- In3Au2CuSn6 (P-3m1): revPBE calculated band gap 0.00 eV
- GaAl2P3 (Cc): HSE06@PBE calculated band gap 2.36 eV